Computed values

1. WPt<sub>2</sub>Ni<sub>2</sub> (C2/m): OFR2 density of states within about 0.2 eV of the Fermi energy 0.790 states/eV per atom
2. Ba<sub>2</sub>GaSb<sub>2</sub> (Cmc2<sub>1</sub>): GGA-PBEsol density of states within about 0.2 eV of the Fermi energy 0.345 states/eV per atom
3. ScPtCuAl (F-43m): rVV10 density of states within about 0.2 eV of the Fermi energy 0.488 states/eV per atom, mean carrier speed at the Fermi energy 5.466 10⁵ m/s
4. PtCo<sub>2</sub>PdNi<sub>4</sub> (Pmmm), +1% uniaxial strain parallel to [100]: GGA-PBEsol density of states within about 0.2 eV of the Fermi energy 1.452 states/eV per atom, spin polarisation near the Fermi level -76.41 %, max. atomic spin moment m<sub>s</sub> 1.787 Bohr magnetons, E<sub>strained</sub> − E<sub>unstrained</sub> 0.600 meV/atom, σ<sub>uniaxial</sub> (tensile > 0) 1.722 GPa